Within DD-PBE0 on HSE06 geometries, S at the O position complexed with Cu at the Zn position in wurtzite ZnO (P63mc, no. 186) (charge +1, spin 1, about Cs symmetry, nucleus: Zn with 4 O at 1.94 to 2.03 Å, 3.03 Å from the atom with the most spin) (remark: the isotropic part lacks core polarization) is found to have an isotropic ⁶⁷Zn hyperfine coupling a of -3.41 MHz and an axial ⁶⁷Zn hyperfine coupling b (A∥ = a + 2b) of 0.43 MHz.

A surface Ir atom (bonded to 9 Ir, and to Cl and Mo of the adsorbate; 1.1 Å below the adsorbate-free surface's top heavy atom) beside reacted MoCl5 (split into Cl4Mo (on Ir and O) and Cl (on Ir)) on Ir(111) surface with a 1/4 ML (2×2) oxygen overlayer in fcc hollow sites (coverage 0.98 per nm²) was studied in r²SCAN+rVV10 (remark: other products may be lower), where its shortest bond length Ir-Ir equals 2.71 Å, its longest bond length Ir-Ir equals 2.81 Å, its bond length Ir-Cl (to the adsorbate) equals 2.40 Å and its bond length Ir-Mo (to the adsorbate) equals 2.94 Å.